Computed values

A surface Ti atom (bonded to 5 N, and to O of the adsorbate; 0.1 Å below the adsorbate-free surface's top heavy atom; one of 4 alike) beside the adsorbed product of the step CCTBA → CO* + C11H10Co2O5* (CCTBA dissociates at its Co-C bond) on clean (100) surface of TiN (coverage = 0.86/nm2) was studied in r2SCAN ΔSCF on r2SCAN+rVV10 geometries (remark: its lab check passed, but had no case like this; the product may have lower forms), where its Ti 2p3/2 binding energy shift relative to the substrate peak equals 0.29 eV, its initial-state Ti 2p3/2 chemical shift referenced to the substrate signal equals 0.36 eV and its final-state (screening) contribution to the Ti 2p3/2 binding energy shift from the substrate line equals -0.07 eV.